Simulation summary

r2SCAN ΔSCF on r2SCAN+rVV10 geometries gives a surface O atom (bonded to Mo of the adsorbate; accepting an H bond from O; 0.9 Å above the adsorbate-free surface's top heavy atom) beside the adsorbed product of the step O-MoCl4* + H2O → O-MoCl3(OH)* + HCl (earlier: MoCl5 binds at O-H and loses Cl as HCl) on hydroxylated (-111) surface of monoclinic HfO2 with 2.3 terminal and 2.3 bridging OH groups per nm² (adsorbate coverage of 0.76 per nm²) (remark: its lab check passed, but had no case like this; the product may have lower forms) a core-level O 1s binding energy (from the vacuum level of the adsorbate-free surface, calibrated to one measured line) of 536.46 eV, a core-level O 1s binding-energy shift (relative to the substrate's own line) of 1.25 eV, an initial-state part of the O 1s shift (relative to the substrate's own line) of 1.64 eV and a final-state (screening) part of the O 1s shift (relative to the substrate's own line) of -0.39 eV.
r2SCAN ΔSCF on r2SCAN+rVV10 geometries gives an O atom (in C4H10AlO3; bonded to H, O and Al; donating an H bond to O) of the adsorbed product of the step O-AlEt2* + O3 → O-AlEt(CH2CH2-OOOH)* (earlier: AlEt3 monomer binds at O-H and loses Et as C2H6) on hydroxylated α-Al2O3(0001) (15.3 bridging OH/nm²) (adsorbate coverage of 0.73 per nm²) (remark: its lab check passed, but had no case like this; the product may have lower forms; less sure, as electrons probably drifted into a level that the hole pulls down) a core-level O 1s binding energy (from the vacuum level of the adsorbate-free surface, calibrated to one measured line) of 537.72 eV, a core-level O 1s binding-energy shift (relative to the substrate's own line) of 3.48 eV and a final-state (screening) part of the O 1s shift (relative to the substrate's own line) of -0.01 eV.